{"formula": "4H-carborundum", "sg": "P63mc, #186", "case": "Rh incorporated on the Si sublattice, 4H polytype, charge 0, spin 1/2, on the hexagonal site of Si, about Cs symmetry, nucleus: Si with 4 C at 1.87 to 1.89 Å, 3.12 Å from the atom with the most spin, mean of 2 alike", "xc": "DD-PBE0 on HSE06 geometries", "remark": "the isotropic part lacks core polarization", "isotropic ²⁹Si hyperfine coupling a [MHz]": -21.0, "axial ²⁹Si hyperfine coupling b (A∥ = a + 2b) [MHz]": -1.45}
{"formula": "alpha-quartz silicon(IV) oxide", "sg": "P3221, #154", "case": "Ag incorporated on the Si sublattice, charge +1, spin 1, about C1 symmetry, nucleus: Si with 4 O at 1.59 to 1.70 Å, 1.7 Å from the atom with the most spin, mean of 2 alike", "xc": "HSE06", "remark": "a lower, rearranged state exists; may be spin-contaminated; the isotropic part lacks core polarization", "isotropic ²⁹Si hyperfine coupling a [MHz]": 17.2, "axial ²⁹Si hyperfine coupling b (A∥ = a + 2b) [MHz]": -0.55}